DFT results

When GdHoCu2O4 [P-3m1] is calculated with r2SCAN meta-GGA, the formation energy per atom is -2.6 eV/atom. We ran r2SCAN+U+rVV10 on monoclinic InMnSrBr5 [C2/c] and found that its formation energy per atom is -1.5 eV/atom.